Computed values

Y15Au16Sb (space group Fm-3m)
functional: r²SCAN
G-modulus: 27 GPa
elastic modulus: 73 GPa

LaNiSn2 (space group Cmcm)
functional: r2SCAN+rVV10
G-modulus: 41 GPa
elastic modulus: 107 GPa